Formula  Space group  System  Theory  Remark  ΔE_sub [eV]
Ba3Ta2O8  R-3m  W substituting for Ta, 1 of 4 replaced  GGA-PBEsol  -  3.62
cobalt (Co)  Fm-3m  substitutional Cd, 1 of 27 replaced  GGA-PBEsol  -  1.26
molybdenum mononitride (MoN)  P31c  Pt substituting for Mo (site 1 of 2), 1 of 24 replaced  AM05  doubtful: it includes the strain energy of another functional's geometry  4.25
CaRuZn  C2/m  Hf substituting for Ca, 1 of 12 replaced  HSE06 hybrid DFT  doubtful: the cell isn't fully relaxed  -0.09
MnFe5PtPd  Amm2  Ag substituting for Pd, 1 in 4  r2SCAN meta-GGA  -  1.36
Mg2AuGa2  C2/m  Hg substituting for Au, 1 of 6 replaced  PET-OMAD-S (machine-learned potential)  -  0.90
Bi4Ta2O11  P-1  S substituting for O (site 4 of 11), 1 in 22  GGA-PBEsol  -  2.69
TiRh5  Cmmm  Mn substituting for Ti, 1 of 6 replaced  HSE06 hybrid DFT  -  2.09
Ba3ScPb2O9  P-3m1  Sb substituting for Pb, 1 of 4 replaced  MS0  doubtful: it includes the strain energy of another functional's geometry  -4.56
Nb3TiC2Sn2  P3m1  Al substituting for Sn (next to 6 Nb and 6 Sn), 1 of 8 replaced  MACE-MPA-0 (machine-learned potential)  -  -0.21
CaMg3C4O12  R32  P substituting for O (site 2 of 3), 1 in 24  SCAN+rVV10  doubtful: it includes the strain energy of another functional's geometry  7.15
hexagonal tungsten carbide  P-6m2  Nb substituting for W, 1 of 18 replaced  optPBE-vdW  doubtful: it includes the strain energy of another functional's geometry  -0.07